Formula	System	Functional	Remark	+2/+1 CTL referenced to the VBM of amorphous Si3N4 [eV]	+1/0 CTL referenced to the VBM of amorphous Si3N4 [eV]
an O vacancy near the interface of SiO2 on Si3N4 (model 2)	0.6 Å into the amorphous SiO2 from interface 1, at a site bonded to 2 Si	HISS	one site in one model; a metastable level in HSE06; the same calculation in HSE06 missed its lab check	1.20	1.14